Compound	Symmetry	Functional	Result
gamma-titanium aluminide	-	OFR2	spin magnetic moment of Ti 0.00 μB
B19 TiPt	-	r2SCAN0	spin magnetic moment of Ti 0.47 μB
A15 Ti₃Au	-	optB88-vdW	spin magnetic moment of Ti 0.00 μB
A15 Ti₃Ir	-	vdW-DF2	spin magnetic moment of Ti 0.00 μB
alpha-titanium(III) oxide	-	r2SCAN+U	spin magnetic moment of Ti 0.64 μB
TiCoSn	F4̄3m	optB86b-vdW	spin magnetic moment of Ti 0.00 μB; spin magnetic moment of Co 0.00 μB
B2 TiNi	Pm-3m	vdW-DF2	spin magnetic moment of Ti 0.00 μB; spin magnetic moment of Ni 0.00 μB
Ti5Si3	P63/mcm	LAK	spin magnetic moment of Ti 0.00 μB
titanium dibromide	P3̄m1	r2SCAN+D3	spin magnetic moment of Ti 1.51 μB
B2 TiFe	-	AM05	spin magnetic moment of Ti 0.00 μB; spin magnetic moment of Fe 0.00 μB
CdI2-type titanium dichloride	P3̄m1	optB86b-vdW	spin magnetic moment of Ti 0.77 μB
Magnéli phase tetratitanium heptoxide	-	GGA-PBE	spin magnetic moment of Ti 0.28 μB
C14 TiCr₂	-	RPBE	spin magnetic moment of Ti 0.00 μB; spin magnetic moment of Cr 0.00 μB
spinel LiTi₂O₄	-	HSEsol	spin magnetic moment of Ti 0.56 μB
Ti₅Ge₃	P6₃/mcm	SCAN	spin magnetic moment of Ti 0.00 μB
Ti₄Ni₂O	Fd3̄m	r²SCAN	spin magnetic moment of Ti 0.45 μB; spin magnetic moment of Ni 0.41 μB